First-principles data

Hg$_{3}$Cs$_{2}$Se$_{4}$ [Ibam] by r2SCAN+rVV10 → dE_g/dP 45.7 meV/GPa, computed volume deformation potential of the band gap a$_{V}$ -1.13 eV, computed derivative of the smallest direct gap with respect to ln V -1.13 eV, B 24.8 GPa
CaCo$_{2}$P$_{4}$O$_{14}$ [P1] by r2SCAN+U → energy above the convex hull 49 meV per atom, volumetric mass density 3.38 g cm⁻³
CaLa2SnN [P4/mmm] by r2SCAN+rVV10 → CIELAB lightness L* 68, redness (a*) 1, CIE b* -5, chroma C* 5
beryllium diphosphide [P2$_{1}$/c] by r²SCAN → modulus of rigidity 67.9 GPa, elastic modulus 162 GPa, Poisson coefficient 0.19, volumetric mass density 2.42 g cm⁻³, B 86.8 GPa, universal anisotropy 0.16 [observed: BeP2 (phase not stated): density = 2.49 g/cm³]
Th2ZrB6C3 [P6/mmm] by r²SCAN → CIELAB lightness L* 72, redness (a*) 3, CIE b* 8, chroma C* 8
Pu$_{2}$AgRbCl$_{8}$ [P2/m] by r2SCAN+rVV10 → energy above the convex hull 99 meV per atom, cohesive energy 3.92 eV atom⁻¹, volumetric mass density 4.45 g cm⁻³, E$_{form}$ (SOC) -2.073 eV atom⁻¹
Ir$_{2}$TaTi [P4/mmm] by r²SCAN → computed fundamental gap including spin–orbit effects 0.00 eV
MgYRbTe$_{3}$ [P2$_{1}$/m] by r2SCAN+rVV10 → electric field gradient (EFG) V$_{zz}$ at rubidium nuclei -1.02 ×10²¹ V/m², quadrupole asymmetry parameter for rubidium 0.68, modulus of the rubidium nuclear quadrupole coupling e²Qq/h 3.28 MHz, Rb NQR frequency ν$_{NQR}$ (highest line) 1.76 MHz, electric field gradient (EFG) V$_{zz}$ at yttrium nuclei 2.43 ×10²¹ V/m², quadrupole asymmetry parameter for yttrium 0.25